Calculated properties

Within transition-state theory on RPBE, a single Sb adatom at a close-packed step on vicinal Ni(100) (remark: the same calculation in r2SCAN+rVV10 missed its lab check on barriers) is found to have a step-down hop rate per path at 25 °C of 2.5e-06 s⁻¹, a step-down hop rate per path at 100 °C of 0.010 s⁻¹, a step-down hop rate per path at 250 °C of 130 s⁻¹ and a step-down hop rate per path at 400 °C of 26000 s⁻¹.
Within transition-state theory on RPBE with r²SCAN+rVV10's prefactor, a single Zr adatom at a type-A step edge (square microfacet) of Os(0001) (remark: the same calculation in r2SCAN+rVV10 missed its lab check on barriers) is found to have a step-down hop rate per path at 25 °C of 33 s⁻¹, a step-down hop rate per path at 100 °C of 5200 s⁻¹, a step-down hop rate per path at 250 °C of 1.7e+06 s⁻¹ and a step-down hop rate per path at 400 °C of 4e+07 s⁻¹.
Within transition-state theory on RPBE, a single Fe adatom at a close-packed step of fcc Co(100) (remark: the same calculation in r2SCAN+rVV10 missed its lab check on barriers) is found to have a step-down hop rate per path at 25 °C of 4.2e-05 s⁻¹, a step-down hop rate per path at 100 °C of 0.11 s⁻¹, a step-down hop rate per path at 250 °C of 800 s⁻¹ and a step-down hop rate per path at 400 °C of 110000 s⁻¹.
a single Hf adatom at a close-packed step on vicinal Pt(100) was studied in transition-state theory on r²SCAN+rVV10 (remark: this method missed its lab check on barriers; the adatom is metastable, as it's lower once it enters or rearranges the surface; the program warned about an electronic state), where its step-down hop rate per path at 25 °C equals 5e-22 s⁻¹, its step-down hop rate per path at 100 °C equals 2.9e-15 s⁻¹, its step-down hop rate per path at 250 °C equals 1.5e-07 s⁻¹ and its step-down hop rate per path at 400 °C equals 0.0028 s⁻¹.
Within transition-state theory on r²SCAN+rVV10, a single Nb adatom at a close-packed step on vicinal Ir(100) (remark: this method missed its lab check on barriers) is found to have a step-down hop rate per path at 25 °C of 5.5e-22 s⁻¹, a step-down hop rate per path at 100 °C of 3.2e-15 s⁻¹, a step-down hop rate per path at 250 °C of 1.7e-07 s⁻¹ and a step-down hop rate per path at 400 °C of 0.0032 s⁻¹.